First-principles data

Task: estimate the r²SCAN+rVV10 result for the (1 1 -1) facet of BeCs2GeTe4 (Cc) (remark: may be polar).
Answer: surface energy 0.29 J/m2